Simulation summary

Q: What does PBEsol give for a (100)-oriented Np2Rh2In surface in P4/mbm, no. 127 (slab thickness = 3.7 Å)?
A: The workfunction is 3.1 eV.

Q: What does r2SCAN give for neutral antisite phosphorus on the aluminum sublattice (site 2 of 6) in Al3NP2 in P3m1, no. 156 (36-atom host supercell)?
A: The avg. 1NN radial relaxation around the defect (+ outward, − inward) is 0.069 angstrom and the maximum host-atom displacement Δr_max is 0.328 angstrom.

Q: What does PBEsol give for neutral antisite vanadium on the palladium sublattice (site 3 of 5) in VCrPd14 in P4/mmm, no. 123 (32-atom host supercell) (remark: doubtful)?
A: The avg. 1NN radial relaxation around the defect (+ outward, − inward) is -0.045 angstrom and the maximum host-atom displacement Δr_max is 0.070 angstrom.

Task: estimate the r2SCAN result for neutral antisite manganese on the iron sublattice (next to 3 Co, 6 Fe and 3 Mn) in MnFe4Co in P3m1, no. 156 (54-atom host supercell).
Answer: D(E) averaged from about 0.4 eV below to about 0.4 eV above EF 1.294 states/eV per atom

Task: estimate the HSE06 result for a (10-11)-oriented ZrTa2Ir2Ga2 surface in R-3m, no. 166 (slab thickness = 7.4 Å).
Answer: workfunction 4.6 eV

Q: What does r2SCAN+rVV10+SOC give for Nb substituting for Ta (site 1 of 2) in Ta3PbS6 in P63/mcm (1 in 12)?
A: The D(E) averaged from about 0.4 eV below to about 0.4 eV above EF is 0.298 states/eV per atom.

Task: estimate the r2SCAN result for SrRuIrGa2 in I-4m2.
Answer: D(E) averaged from about 0.2 eV below to about 0.2 eV above EF 0.651 states/eV per atom

Task: estimate the mBJ result for Si substituting for N (site 2 of 6) in In2GaAl3N6 in Pm (16.7% Si) (remark: doubtful).
Answer: total spin moment ms of the cell 0.250 Bohr magnetons and maximum local spin moment 0.066 Bohr magnetons